r2SCAN gives tetragonal Ag2HgGeTe4 [I-42m, #121] a volume of 32 Å3/atom.
PBEsol gives monoclinic SrCaIrGaO6 [Cm, #8] a volume of 12 Å3/atom.
MACE-MPA-0 (machine-learned potential) predicts that tetragonal V8Mo [I4/mmm, #139] has a volume of 14 Å3/atom.
r2SCAN gives MgAg3ZnGa [P21/m] a volume of 17 Å3/atom.
HSE06 gives trigonal ordered Sn0.75Si0.25O2 [P3, #143] a volume of 22 Å3/atom.
r²SCAN+D3(BJ) gives monoclinic Zr4SnSe10 [C2/m, #12] a volume of 26 Å3/atom.
PBEsol predicts that tetragonal Hf6Zn4InPb [I4/mmm, #139] has a volume of 19 Å3/atom.
PBEsol predicts that tetragonal Mn4Fe2GeSi [P-4m2, #115] (remark: doubtful) has a volume of 11 Å3/atom.
PET-OMAD-S (machine-learned potential) predicts that tetragonal Hf3Si [I4/mmm, #139] has a volume of 19 Å3/atom.
PBEsol gives RhPtNiGa [F-43m] a volume of 13 Å3/atom.
r2SCAN gives tetragonal GaSn2As [I-42d, #122] a volume of 29 Å3/atom.
HSE06 predicts that monoclinic Ta2V2GaGe [C2/m, #12] has a volume of 15 Å3/atom.
PET-OMAD-S (machine-learned potential) gives orthorhombic NbV4Ru [Amm2, #38] a volume of 14 Å3/atom.
r2SCAN gives tetragonal CaPtZnAl2 [I4mm, #107] a volume of 19 Å3/atom.
r²SCAN+D3(BJ) gives monoclinic Tl3Al3Se4Te2 [Cm, #8] a volume of 30 Å3/atom.
EAM (force field) gives Co5Cu7 [Cmmm] a volume of 12 Å3/atom.